First-principles data

At the LAK ΔSCF on r²SCAN geometries level, a metal with a share of the trapped electrons at interstitial H (charge -1; with two electrons trapped on metals) in amorphous InGaZnO_x (In/Ga/Zn molar ratio 1/3/2) (remark: not checked against measurements; a learned potential made the glass; some sites include a lasting rearrangement of the glass; most sites are probably less stable than at charge +1) shows a scatter (1σ) of the core-level Ga 2p binding-energy shift (over 15 sites where that is Ga) of 0.29 eV and a scatter (1σ) of the core-level Zn 2p binding-energy shift (over 4 sites where that is Zn) of 0.29 eV.